First-principles data

SrGeSe$_{2}$ (space group #31) / r²SCAN+rVV10 shifted to the HSE06 gap / calculated absorption onset relative to the band gap: 0.03 eV / photon energy at which the direct absorption coefficient reaches 10 μm⁻¹: 1.66 eV / linear absorption coefficient (direct transitions, 589 nm): 12 per μm / ideal solar cell efficiency for a 0.5 μm thick absorber with direct absorption only: 29.6 %